Relaxed structures from a DFT study of an O vacancy near the interface of Hf0.5Zr0.5O2/SiO2 on Si(001)

They can include metastable forms and reference structures, such as a clean host or a free molecule. Learned potentials proposed many of the starting structures, and made any amorphous part.

A periodic cell (H8Hf34O259Si244Zr32, charge +2), relaxed in HSE06:
577
Lattice="10.8885 10.8885 0 -10.8885 10.8885 0 1.0861 -0.355 38.0228" pbc="T T T"
O -8.037 13.608 0.145
O 2.855 13.611 0.126
O -2.562 8.104 0.199
O -2.564 18.992 0.198
Si -1.432 9.268 0.283
Si -6.863 14.732 0.308
Si 4.028 14.737 0.285
Si -1.426 20.149 0.272
Si 1.593 1.722 0.424
Si 2.01 7.065 0.399
Si -6.787 9.381 0.436
Si 4.113 9.393 0.442
Si 1.596 12.615 0.406
Si 2.003 17.938 0.386
Si -3.686 6.972 0.501
Si -3.683 17.857 0.508
Si -1.715 3.567 0.624
Si -3.386 12.677 0.578
Si 7.501 12.68 0.582
Si -1.716 14.455 0.619
Si 0.241 8.151 1.561
Si -8.065 10.935 1.629
Si 2.826 10.945 1.625
Si 0.241 19.032 1.557
Si 3.021 5.457 1.73
Si -2.417 10.9 1.727
Si 8.476 10.898 1.718
Si -5.22 13.657 1.668
Si 5.666 13.666 1.661
Si 3.022 16.341 1.722
Si -2.581 5.382 1.804
Si -5.256 8.187 1.754
Si 5.637 8.188 1.757
Si 0.101 13.642 1.848
Si -2.58 16.267 1.808
Si 0.099 2.756 1.859
Si -1.105 6.788 3.002
Si -9.364 9.528 3.009
Si 1.529 9.536 3.006
Si -6.622 12.258 2.987
Si 4.267 12.265 2.983
Si -1.104 17.675 3.003
Si 1.555 4.151 3.076
Si -6.549 6.792 3.131
Si 4.342 6.794 3.134
Si -3.861 9.563 3.058
Si 7.034 9.565 3.056
Si 1.556 15.037 3.07
Si -1.108 1.285 3.194
Si -3.968 4.103 3.16
Si -1.105 12.176 3.193
Si -3.966 14.987 3.163
Si -2.543 2.701 4.438
Si 0.209 5.482 4.446
Si -7.98 8.182 4.392
Si -2.486 8.157 4.377
Si 2.91 8.186 4.389
Si -5.264 10.908 4.393
Si 5.626 10.911 4.386
Si -7.964 13.621 4.384
Si -2.541 13.59 4.439
Si 2.925 13.622 4.383
Si 0.21 16.368 4.444
Si -2.485 19.045 4.377
Si -5.249 5.459 4.541
Si -10.638 10.83 4.503
Si 0.253 10.832 4.501
Si -5.248 16.346 4.542
Si -1.159 4.083 5.776
Si 4.249 4.073 5.808
Si -3.833 6.827 5.808
Si 1.567 6.839 5.782
Si -6.607 9.535 5.768
Si -1.154 9.49 5.799
Si 4.284 9.537 5.764
Si -3.908 12.245 5.783
Si 6.978 12.244 5.782
Si -9.286 12.253 5.792
Si 1.604 12.254 5.792
Si -1.159 14.973 5.777
Si 4.249 14.961 5.807
Si -3.834 17.716 5.808
Si 1.564 17.723 5.784
Si -1.156 20.377 5.802
Si 0.211 2.722 7.136
Si 2.907 5.465 7.139
Si -5.229 8.183 7.141
Si 5.658 8.184 7.14
Si -2.528 10.878 7.115
Si 8.356 10.877 7.118
Si -5.254 13.61 7.145
Si 0.21 13.609 7.135
Si 5.634 13.608 7.144
Si 2.906 16.349 7.139
Si -2.498 5.44 7.168
Si 0.206 8.15 7.168
Si -7.94 10.9 7.166
Si 2.95 10.898 7.163
Si -2.499 16.33 7.168
Si 0.202 19.037 7.17
Si -1.174 1.352 8.475
Si -3.889 4.071 8.499
Si 1.559 4.109 8.495
Si -6.597 6.799 8.488
Si -1.144 6.798 8.541
Si 4.292 6.802 8.493
Si -9.321 9.52 8.5
Si -3.861 9.539 8.505
Si 1.571 9.519 8.501
Si 7.02 9.538 8.509
Si -1.174 12.241 8.475
Si -6.576 12.26 8.531
Si 4.311 12.257 8.529
Si -3.892 14.964 8.501
Si 1.556 14.992 8.496
Si -1.151 17.687 8.544
Si 2.951 2.78 9.844
Si 0.167 10.858 9.828
Si 11.054 10.86 9.83
Si 2.947 13.658 9.844
Si -5.244 5.434 9.857
Si 0.21 5.435 9.896
Si 5.645 5.441 9.867
Si -7.938 8.169 9.855
Si -2.52 8.17 9.881
Si 2.95 8.17 9.864
Si 8.359 8.17 9.888
Si -5.195 10.902 9.876
Si 5.687 10.902 9.881
Si -2.543 13.586 9.853
Si 8.349 13.584 9.856
Si 0.206 16.321 9.89
Si 1.56 1.369 11.073
Si 1.557 12.249 11.081
Si -1.2 4.068 11.2
Si -3.903 6.805 11.211
Si 1.587 6.815 11.23
Si 6.978 6.812 11.232
Si -6.535 9.516 11.197
Si 4.347 9.521 11.211
Si -1.209 14.962 11.197
Si 1.584 17.701 11.216
Si 4.315 4.104 11.28
Si -1.179 9.531 11.269
Si 9.704 9.531 11.269
Si -3.859 12.239 11.289
Si 7.03 12.235 11.29
Si 4.313 14.982 11.268
Si 0.179 2.64 12.442
Si 2.951 10.95 12.422
Si -7.923 10.957 12.395
Si 0.165 13.527 12.434
Si -2.559 5.449 12.562
Si 2.968 5.516 12.624
Si -5.209 8.159 12.63
Si 0.219 8.167 12.591
Si -2.554 16.343 12.575
Si 2.962 16.393 12.601
Si 0.223 19.056 12.578
Si 5.674 8.178 12.656
Si -2.555 10.84 12.7
Si 8.335 10.843 12.708
Si -5.209 13.613 12.658
Si 5.676 13.607 12.652
Si 1.542 4.028 13.715
Si -9.218 9.596 13.749
Si 1.526 14.919 13.696
Si 1.652 9.593 13.794
Si -1.166 6.797 13.917
Si -6.604 12.183 13.912
Si -1.111 12.207 13.941
Si 4.281 12.187 13.92
Si 9.794 12.198 13.943
Si -1.153 17.693 13.923
Si -3.881 15.01 14.03
Si 7.007 15.002 14.017
Si 4.241 6.93 14.086
Si -3.887 9.465 14.139
Si 4.251 17.787 14.05
Si 7.012 9.472 14.167
Si 2.627 13.398 15.043
Si 2.644 2.499 15.062
Si 0.046 5.169 15.053
Si 0.047 16.055 15.06
Si 0.58 0.178 15.18
Si -2.164 2.97 15.176
Si -7.594 8.763 15.205
Si -5.785 10.391 15.22
Si 5.109 10.41 15.247
Si 0.554 11.088 15.196
Si -2.168 13.859 15.194
Si -5.044 5.742 15.324
Si 5.862 5.773 15.325
Si 3.28 8.801 15.275
Si -2.665 7.821 15.44
Si 8.261 7.83 15.47
O 1.578 1.393 15.617
O 1.571 12.29 15.627
O -1.044 4.076 15.67
O -1.044 14.965 15.681
O -3.84 6.747 15.767
O 7.077 6.759 15.785
H 0.832 5.809 16.133
H 0.842 16.673 16.144
O 3.121 3.283 16.408
O 3.084 14.215 16.382
O -2.717 13.096 16.536
O 8.141 13.123 16.516
O 0.316 10.313 16.648
H -5.507 10.819 16.621
H 5.384 10.856 16.645
O 0.362 21.137 16.592
O 5.139 5.415 16.744
O 2.533 19.528 16.685
O 2.513 8.759 16.79
O 5.144 16.266 16.757
O -1.995 8.068 16.937
O -1.931 18.952 16.956
Si 1.341 20.24 17.538
Si 1.218 9.341 17.574
Si 2.643 3.361 17.944
O -0.854 5.866 17.947
Si 2.631 14.254 17.919
O 1.121 3.966 18.041
Si -3.007 13.616 18.033
Si 7.902 13.619 18.027
O -4.361 14.491 17.967
O 6.55 14.5 18.033
O -0.788 16.783 18.005
Si 5.339 4.675 18.148
O 1.113 14.828 18.1
Si -1.151 7.439 18.169
O 0.295 8.188 18.215
Si 5.339 15.554 18.178
Si -1.037 18.376 18.186
O 0.393 19.124 18.228
O -1.588 3.422 18.512
O 2.71 12.717 18.488
O -1.626 14.346 18.528
O 3.861 4.196 18.642
Si -0.332 4.469 18.598
O -8.18 12.784 18.602
Si -0.345 15.361 18.65
O -8.85 10.235 18.709
O 3.863 15.027 18.653
O 1.733 10.168 18.953
O -3.438 12.404 18.994
O 7.508 12.381 18.962
O 5.929 5.623 19.333
O -5.02 5.63 19.375
Si -8.786 11.628 19.528
Si 1.969 11.731 19.472
O -1.939 7.615 19.61
O -1.795 18.605 19.634
O 0.513 12.34 19.818
O 0.574 1.208 19.856
O 6.686 10.045 19.861
O -4.161 10.065 20.043
O -0.091 4.752 20.169
Si 7.553 11.384 20.206
O -0.124 15.609 20.23
Si -3.341 11.458 20.282
O 9.135 11.058 20.433
O -1.74 11.189 20.446
Si -4.474 5.227 20.849
Si -4.502 16.11 20.832
O 2.728 11.367 20.869
O -7.963 11.495 20.913
Si -0.499 0.98 21.006
O -3.039 4.528 21.019
O 3.998 8.234 21.045
Si -0.494 11.995 21.033
Hf 5.961 8.759 21.124
O -0.332 8.895 21.145
O -3.022 15.548 21.094
Si -1.59 7.949 21.174
Si -1.649 18.881 21.223
Hf -4.747 8.785 21.393
Zr 1.515 9.481 21.418
O -5.504 14.966 21.444
O 3.344 5.655 21.455
O 5.339 15.087 21.532
O -4.368 6.675 21.593
O 6.247 6.659 21.602
O 7.044 11.995 21.608
O -0.503 19.862 21.64
Zr -1.151 4.447 21.729
O -3.785 12.117 21.68
O 3.28 16.651 21.711
O -0.917 2.358 21.811
Zr -1.143 15.409 21.832
O 1.684 7.61 21.917
O -6.625 8.23 21.922
O 7.843 8.515 21.949
O -0.864 13.316 21.925
Si 3.213 7.158 22.002
Si 3.975 4.34 22.138
O -1.462 6.579 22.095
O -2.835 8.588 22.097
O 2.919 13.999 22.135
O -1.483 17.512 22.134
O 2.9 3.144 22.202
O 0.296 11.147 22.179
Si 3.91 15.252 22.227
O 1.645 18.636 22.161
O 0.196 0.322 22.334
Si 3.101 18.099 22.387
O 5.475 10.055 22.548
O -5.367 10.258 22.641
Hf -7.746 11.938 22.821
Hf 3.1 11.966 22.85
O 2.744 9.919 23.008
Zr 0.744 20.133 23.134
O 0.316 4.446 23.153
O 0.406 15.677 23.203
O -8.236 9.983 23.317
Zr 7.592 6.725 23.37
Zr -3.136 6.653 23.456
Hf 6.6 11.648 23.499
O 3.719 7.298 23.559
Hf -4.277 11.796 23.578
O 4.906 12.728 23.573
O -5.994 12.833 23.611
O 1.601 1.881 23.819
O 3.905 4.667 23.774
O 1.581 12.747 23.77
Hf -0.427 1.622 23.853
O -2.04 4.737 23.917
O -4.371 5.099 23.866
Hf -0.463 12.482 23.948
O 3.848 15.46 23.887
O -4.418 15.982 23.862
O 8.405 12.784 23.978
O -2.506 12.984 24.021
O -2.035 15.83 23.988
Hf 1.99 3.883 24.107
O -4.863 7.672 24.104
O 3.436 18.106 24.064
Zr -6.376 9.224 24.167
Zr 4.423 9.195 24.182
O 5.993 7.675 24.257
Hf 1.843 14.76 24.275
O 10.648 10.736 24.733
O 0.635 18.754 24.686
O 1.469 5.95 24.767
Zr -0.461 16.962 24.769
O -2.113 18.395 24.834
O 6.154 10.182 24.938
O -0.54 10.823 24.866
Hf 5.043 5.976 25.002
O -4.653 10.219 24.978
O 3.59 11.174 25.015
Zr 7.432 14.43 24.972
Hf 5.057 16.856 25.001
Zr -0.443 5.398 25.056
O -7.184 11.274 25.133
Zr -3.376 14.581 25.066
O -1.928 7.051 25.181
O 0.106 13.949 25.33
O 0.132 3.4 25.419
O 6.564 12.552 25.526
O 1.396 16.399 25.498
O -4.319 12.619 25.598
Zr 4.522 13.036 25.754
Zr -6.345 13.125 25.787
O 2.715 3.15 25.906
O 3.48 8.645 25.947
O 5.579 14.896 25.926
O -5.316 14.958 25.943
O 2.714 13.867 25.957
O -7.168 8.8 26.06
Hf 2.179 18.238 26.056
O 6.718 6.276 26.379
O -4.295 6.356 26.396
Hf 1.989 7.132 26.354
O 3.622 5.962 26.515
O 3.768 16.936 26.535
O 8.628 9.795 26.557
O -1.086 16.918 26.646
O -2.359 9.78 26.654
O -2.82 3.833 26.795
Hf 8.318 7.607 26.829
Hf -0.442 10.486 26.809
Hf 10.54 10.509 26.778
Zr 6.814 10.645 26.791
O 1.49 0.851 26.892
O 0.178 5.956 26.919
O 1.105 9.031 26.855
Zr 2.928 10.398 26.879
Zr -4.145 10.734 26.863
O 1.421 11.623 26.881
O 1.277 20.063 26.896
O -0.928 1.533 27.042
Hf -2.741 7.707 26.976
Zr -7.873 10.494 26.957
O -2.898 14.662 26.978
O -0.945 12.394 27.228
Hf 0.913 13.585 27.245
Hf 0.968 2.769 27.285
O 4.656 11.686 27.302
O -6.168 11.804 27.407
O -4.451 8.845 27.648
O 6.509 8.821 27.6
Zr -4.339 15.841 27.948
Zr 6.476 15.799 27.857
O -1.009 7.865 28.076
O 1.932 17.819 28.088
O -0.918 18.838 28.086
O 7.226 12.066 28.18
O -0.542 3.893 28.302
O -3.617 12.091 28.274
O -0.482 14.85 28.267
O 2.255 3.814 28.441
O -2.753 6.101 28.383
O 2.174 7.046 28.366
Hf 8.848 13.4 28.401
O 4.912 14.518 28.431
O 2.241 14.678 28.376
Hf -2.007 13.463 28.502
O -5.951 14.591 28.501
Zr 3.352 16.377 28.539
O -2.839 17.098 28.601
Zr 3.471 5.479 28.666
Hf -0.827 5.86 28.845
Hf -0.91 16.789 28.821
O -5.648 6.377 28.897
O 5.269 6.437 28.895
O -8.12 9.75 28.942
O 2.692 9.784 28.877
O 10.616 10.381 28.874
O -0.335 10.327 28.951
Zr 0.815 19.451 29.028
Zr 0.784 8.575 29.074
Zr -5.268 12.829 29.313
Zr 5.582 12.781 29.263
O 0.931 1.893 29.419
O 0.922 12.766 29.402
O 7.305 14.405 29.398
Hf -5.173 8.334 29.491
Hf 5.775 8.388 29.458
O -3.595 14.399 29.517
O -5.484 10.486 29.723
O 5.37 10.498 29.672
O 3.72 12.415 29.926
O -7.141 12.429 29.966
O 0.199 6.972 30.187
O 0.206 17.86 30.171
Hf 2.354 2.968 30.335
O 9.235 12.774 30.268
Hf 2.346 13.879 30.274
O -3.526 8.17 30.414
O 7.378 8.271 30.446
O -1.614 12.807 30.37
O 2.911 16.003 30.422
O 2.982 5.066 30.5
Hf 3.552 10.381 30.546
Hf -7.283 10.401 30.594
Zr 10.871 11.397 30.628
Zr -0.024 11.41 30.654
O -1.325 4.705 30.825
O -1.34 15.59 30.808
O 4.377 8.507 30.922
O 0.865 20.291 30.941
O -6.506 8.496 30.974
O 0.933 9.395 30.961
O 5.838 13.441 31.283
O -5.062 13.452 31.349
Zr 7.92 14.184 31.441
Zr -2.969 14.182 31.527
O 1.968 11.782 31.65
O 1.966 0.899 31.664
O 1.049 3.739 31.736
O 1.051 14.606 31.713
Si -3.16 8.423 31.975
Si 7.717 8.458 32.014
Si -0.311 15.422 32.031
Si -0.313 4.546 32.067
O -3.816 4.97 32.141
O 3.505 14.293 32.12
O 3.468 3.367 32.213
O -1.688 7.891 32.215
O -3.808 15.878 32.18
Hf 0.274 18.786 32.224
O 2.405 7.235 32.34
Hf 0.298 7.909 32.257
O -3.403 9.976 32.322
O 9.877 11.057 32.337
O 2.398 18.128 32.34
O -1.714 18.779 32.255
O 7.474 10.006 32.38
O -1.006 11.018 32.361
Zr 2.516 16.099 32.548
Zr 2.52 5.206 32.598
Si -6.067 13.503 32.634
Si 4.835 13.522 32.579
O 0.342 5.862 32.716
O 3.214 9.878 32.732
O -3.09 12.607 32.691
O 7.813 12.65 32.656
O 0.344 16.735 32.684
O -4.348 7.627 32.826
O 6.505 7.648 32.83
O -7.7 9.866 32.752
O 4.275 12.036 32.936
O 4.741 6 33.043
Hf 4.063 7.997 33.032
Si -2.488 11.149 32.994
Si 8.408 11.194 32.992
Si 2.763 11.404 33.045
O -6.615 12.003 32.962
O 4.751 16.893 33.036
Hf -6.841 7.986 33.062
Si -8.142 11.394 33.067
O -1.121 14.513 33.139
O -1.112 3.634 33.166
Si -4.49 5.983 33.176
Si 6.385 6 33.197
O 5.431 14.231 33.914
O 0.288 8.762 34.026
O -5.452 14.217 33.955
O 0.287 19.627 34.01
O 1.921 0.812 34.38
O 1.936 11.702 34.36
O 2.451 5.265 34.53
O 2.45 16.141 34.49
O -3.675 5.865 34.577
O 7.182 5.896 34.605
O -2.666 10.958 34.607
O 8.257 11.018 34.605
Si -0.893 3.468 34.831
Si -0.903 14.338 34.809
O 3.423 7.679 34.882
O 3.408 18.548 34.902
O 0.626 13.79 35.14
O 0.63 2.905 35.163
O -1.622 7.488 35.322
O -2.087 13.383 35.298
O 8.793 13.431 35.333
O -1.627 18.366 35.325
O 3.488 2.546 35.413
O -1.24 4.941 35.38
O 3.486 13.451 35.387
O -1.274 15.804 35.359
Si 1.959 1.964 35.536
Si 2.46 6.528 35.547
Si -0.14 8.179 35.466
Si 1.962 12.857 35.514
Si -5.776 13.692 35.487
Si 5.11 13.711 35.452
Si 2.443 17.383 35.535
Si -0.14 19.048 35.451
Si -2.393 6.086 35.568
Si -3.077 12.135 35.641
Si 7.813 12.171 35.648
O -4.685 12.471 35.607
O 6.203 12.493 35.581
Si -2.404 16.969 35.574
O 0.951 7.04 35.806
O 0.932 17.89 35.79
O -0.092 9.25 36.706
O -5.451 14.694 36.724
O 5.432 14.705 36.699
O -0.08 20.117 36.694
O 1.876 1.262 36.987
O 2.881 5.949 36.995
O 1.882 12.157 36.967
O 2.864 16.811 36.988
O -3.026 6.023 37.055
O -2.718 11.692 37.136
O 8.153 11.706 37.139
O -3.019 16.896 37.068
H -5.056 9.6 37.246
H -0.159 3.627 37.309
H 5.846 9.607 37.252
H -0.168 14.516 37.301
O -6.783 7.896 37.976
O 4.111 7.911 37.989
